First-principles data

| compound | symmetry | case | method | remark | result |
|---|---|---|---|---|---|
| trigonal ordered CdSe0.5S0.5 | P3m1, #156 | - | SG4 | - | highest Γ-point phonon frequency of the simulation cell 274.1 1/cm |
| monoclinic Br4CaK2 | C2/m, #12 | - | PBEsol | - | shear modulus (VRH average) 8.23 GPa; Hill Young's modulus EH 20.74 GPa; Poisson's ratio (Voigt–Reuss–Hill average) 0.259; longitudinal wave velocity of the polycrystalline aggregate 2.828 km s⁻¹; transverse sound velocity vt of the polycrystalline aggregate 1.613 km s⁻¹; elastic-constant Debye temperature TD 166.7 K |
| trigonal LiSTl | P3m1, #156 | - | MACE-MPA-0 (machine-learned potential) | - | stiffness matrix element C44 3.58 GPa; Poisson's ratio (Voigt–Reuss–Hill average) 0.304; longitudinal wave velocity of the polycrystalline aggregate 2.154 km s⁻¹; transverse sound velocity vt of the polycrystalline aggregate 1.142 km s⁻¹; elastic-constant Debye temperature TD 130.2 K |
| tetragonal As2KMg4P | P4/mmm, #123 | - | optPBE-vdW | without LO-TO splitting | ω_max(Γ) 317 1/cm |
| tetragonal MnNaSe2 | I-4m2, #119 | - | HSE06 | doubtful: it relaxed to a cell whose proportions differ from the given one's by over 8% | V/N 24.3 Å^3/atom |
| monoclinic H2S3SeY2 | Pm, #6 | uniaxially strained by +0.75% along [010] | vdW-DF3-opt1 | - | V/N 21.4 Å^3/atom |
| MgCdZnS3 | P3m1 | -1.2% biaxial strain in the (0001) plane | PBEsol on HSE06 bands + spin-orbit coupling | - | orientation-averaged electron mobility at 300 K 308.5 cm²/(V s); average electron mobility in the strained plane at 300 K 304.0 cm²/(V s); μe at 300 K (⊥ strained plane) 317.4 cm²/(V s); hole mobility at 300 K averaged over x, y and z 16.18 cm²/(V s); hole mobility at 300 K averaged over directions in the strained plane 23.61 cm²/(V s); mobility of holes along the normal to the strained plane at T = 300 K 1.324 cm²/(V s) |
| orthorhombic C2V2Zr | Immm, #71 | - | PET-MAD-S 1.6 (machine-learned potential) | - | shear modulus (VRH average) 105.1 GPa; Hill Young's modulus EH 263.1 GPa; Poisson's ratio (Voigt–Reuss–Hill average) 0.252; longitudinal wave velocity of the polycrystalline aggregate 7.424 km s⁻¹; transverse sound velocity vt of the polycrystalline aggregate 4.275 km s⁻¹; elastic-constant Debye temperature TD 608.3 K |
| InGa3BSb5 | R3m | - | MACE-MPA-0 (machine-learned potential) | - | stiffness matrix element C44 18.53 GPa; Poisson's ratio (Voigt–Reuss–Hill average) 0.310; HV (empirical estimate) 3.223 GPa; longitudinal wave velocity of the polycrystalline aggregate 3.763 km s⁻¹; transverse sound velocity vt of the polycrystalline aggregate 1.975 km s⁻¹; elastic-constant Debye temperature TD 214.9 K |
| monoclinic BiSb3SeTe5 | Cm, #8 | - | SevenNet-0+D3(BJ) (machine-learned potential) | - | ΔEf -0.21 eV atom⁻¹ |
| tetragonal GaHf2Nb | P4/mmm, #123 | - | rSCAN | - | ΔEf -0.27 eV atom⁻¹ |
| hexagonal ordered Ti3In0.5Ga0.5 | P-6m2, #187 | - | r2SCAN | - | ΔEf -0.26 eV atom⁻¹ |
| Ba2RhVO6 | Fm-3m | - | HSE06 | - | Poisson's ratio (Voigt–Reuss–Hill average) 0.276; longitudinal wave velocity of the polycrystalline aggregate 6.622 km s⁻¹; transverse sound velocity vt of the polycrystalline aggregate 3.682 km s⁻¹; elastic-constant Debye temperature TD 529.7 K |
| tetragonal Ag2CdSc3 | P4/mmm, #123 | - | r2SCAN | - | theoretical electronic band gap 0.00 eV |
| Sn3Pb2Si3 | P3m1 | - | r2SCAN | without LO-TO splitting | ω_max(Γ) 329 1/cm |
| rhombohedral Ba2Pt | R-3m, #166 | - | PET-OMAD-S (machine-learned potential) | without LO-TO splitting | ω_max(Γ) 96 1/cm |